the gas-phase reaction Pt(CH3)2(cod) + SiCl4 → Pt(CH3)Cl(cod) + SiCl3CH3 (cod: 1,5-cyclooctadiene) was studied in ωB97X-D3(BJ), where its d(Pt–Cl) of the new bond in the first product equals 2.31 Å, its Pt-Cl Mayer BO (bond formed, product 1) equals 0.78, its q_Pt (Hirshfeld, product 1) equals 0.39 e, its Si-C bond length in the second product (bond formed by the reaction) equals 1.84 Å, its Mayer bond order between the newly bonded Si and C atoms in the second product equals 1.18 and its Hirshfeld charge of the silicon atom in the second product equals 0.36 e.
The reaction O-H* + ZnEt2 → O-ZnEt* + C2H6 (first ligand exchange) on hydroxylated monoclinic ZrO2(-111), with 4.5 bridging OH per nm² (1.33 nm² cell) was studied in r2SCAN+rVV10 (remark: not checked against measurements; includes a rearrangement of the surface), where its energy change on reactant adsorption (adsorbed minus separated) equals -1.54 eV.